crystal, space group, method, remark, result
Mg2InN, "R-3m, No. 166", PBEsol, without LO-TO splitting, highest phonon wavenumber at q = 0 (without LO–TO splitting) 487 1/cm
In2Al4P5As, P3m1, SevenNet-0 (machine-learned potential), -, lowest zone-center optical phonon frequency (negative if imaginary) 38.99 1/cm
half-Heusler LaPtBi, -, PBEsol, -, cell volume per atom 27.0 A^3/atom
AgTlGeSe4, I-4, PET-OMat-S (machine-learned potential), -, G_VRH 14.56 GPa; VRH Young's modulus 36.84 GPa; single-crystal elastic constant C11 37.63 GPa; single-crystal elastic constant C12 20.16 GPa; single-crystal elastic constant C13 20.04 GPa; single-crystal elastic constant C33 39.84 GPa